compound  case  theory  remark  breaking Ti-Cl bond distance at the TS [Å]  magnitude of the imaginary frequency at the transition state in the rigid-slab approximation [cm^-1]  net atomic Bader charges summed over the adsorbate in the transition state [e]  ZPVE correction to the forward barrier height [eV]
decomposition of adsorbed TiCl4 to adsorbed TiCl3 and adsorbed Cl on silicon-terminated C54 TiSi2(111) with 17.6 preadsorbed hydrogen atoms per square nanometer  1.36 nm² cell  rev-vdW-DF2  the layer has a lower arrangement that the search missed; the barrier may be too high, as the path starts above the reactants' lowest state; the surface itself rearranges; the search may have missed a lower arrangement of the layer; may include a further rebuilding of the surface  3.16  30  -0.52  -0.01